Calculated properties

Q: What does PBEsol give for Au8Ge in I4/mmm?
A: The bulk elastic modulus is 157 GPa.

Q: What does PET-OMat-S (machine-learned potential) give for Rh<sub>4</sub>Ru<sub>5</sub> in I4/mmm, no. 139?
A: The bulk elastic modulus is 273 GPa.